First-principles data

With r2SCAN+rVV10, we obtain for ordered In0.5Al0.5Sb (R3m) a 1D u_rms(In) at 298 K of 0.122 Å, a 1D u_rms(Al) at 298 K of 0.111 Å and a 1D u_rms(Sb) at 298 K of 0.108 Å. With HSE06 + spin-orbit coupling, we obtain for mobile electrons in BaMgSi (P4/nmm) a Seebeck coefficient at 900 K and a carrier concentration of 1e+18 cm⁻³ of 28 μV/K, a Seebeck coefficient at 900 K and a carrier concentration of 1e+19 cm⁻³ of 27 μV/K, a Seebeck coefficient at 900 K and a carrier concentration of 1e+20 cm⁻³ of 14 μV/K and a Seebeck coefficient at 900 K and a carrier concentration of 1e+21 cm⁻³ of -48 μV/K. Calculations on Al3O4F (Cc) (at 600 K) with r²SCAN yield a 50% quantile of the κ_L-weighted phonon frequency distribution for a 100 nm grain size of 149 cm^-1 and a 90% quantile of the κ_L-weighted phonon frequency distribution for a 100 nm grain size of 435 cm^-1. With r²SCAN, we obtain for LiNdP4O12 (C2/c) (at 600 K) a heat-carrier mean free path (median) of 14 nm, a median phonon group velocity (heat-carrying modes) of 3.0 km s⁻¹ and a κ-weighted median phonon relaxation time of 3.9 ps. With r2SCAN+U, we obtain for MgMnTeO6 (P-31c) (at 600 K) a lattice thermal conductivity along the a axis within a single 100 nm grain of 5.8 W/(m·K), a lattice thermal conductivity κ_L of an individual 100 nm crystallite along the b axis of 5.8 W/(m·K) and a κ_L ∥ c (within one 100 nm grain) of 2.5 W/(m·K). With r²SCAN, we obtain for Ca3AlP3 (Pnma) (at 600 K) a force from third-order IFCs as % of that from second-order IFCs at classical thermal displacements of 26, a four-phonon share of heat-carrying phonon scattering in per cent of 11 and a 100 × κ_C/(κ_P + κ_C) of 22. Calculations on NiCo5S8 (F-43m) with r²SCAN (remark: without LO-TO splitting) yield a highest Γ-point phonon frequency of 387 cm^-1. With r²SCAN, we obtain for V2SiO7 (Pa-3) a theoretical min. direct gap of 2.80 eV. Calculations on Cd2ZnSe3 (Imm2) with r2SCAN and r2SCAN+rVV10 yield an optical dielectric constant of 6.52, an ionic permittivity of 3.29, a refractive index of 2.55, an optical anisotropy Δn of 0.011, a below-bandgap Fresnel reflectance of 0.191 and an electronic dipole polarizability of 24.4 Å³ per formula unit. Calculations on p-type conduction in Cu2ZnSnSe2S2 (Fmm2) with r2SCAN + spin-orbit coupling (remark: The undoped crystal's own electrons and holes change the coefficient by 10 μV/K or more up to 10¹⁸ per cm³ at 300 K, up to 10¹⁹ at 600 K and up to 10²⁰ at 900 K, and the second set's often at heavier doping and lower temperature too. Those values, of which some even have their sign reversed, hang on the gap, and on giving electrons and holes the same relaxation time. r2SCAN usually makes a gap too narrow. HSE06 gives these bands a gap of 0.82 eV) yield a (PF/τ)_max (300 K, abs(S) ≥ 100 μV/K) of 12 ×10¹⁰ W/(m K² s). Calculations on SrAgSbTe3 (P2_1/m) with r2SCAN+rVV10 and r2SCAN yield a frequency of the strongest IR mode of 56 cm^-1, an absolute infrared intensity of the most intense band of 712 km/mol, a summed IR intensity ΣI_IR of 2015 km/mol and a largest ω_LO among the polar modes of 162 cm^-1. Calculations on mobile electrons in LaAs2P3 (P2_1/m) with r2SCAN + spin-orbit coupling (remark: The undoped crystal's own electrons and holes change the coefficient by 10 μV/K or more up to 10²⁰ per cm³ at 300 K, up to 10²⁰ at 600 K and up to 10²⁰ at 900 K, and the second set's often at heavier doping and lower temperature too. Those values, of which some even have their sign reversed, hang on the overlap, and on giving electrons and holes the same relaxation time. r2SCAN can close a real gap. HSE06 gives these bands a gap of 0.09 eV) yield a (PF/τ)_max (300 K) of 5.8 ×10¹⁰ W/(m K² s), a (PF/τ)_max (600 K) of 16 ×10¹⁰ W/(m K² s) and a (PF/τ)_max (900 K) of 27 ×10¹⁰ W/(m K² s).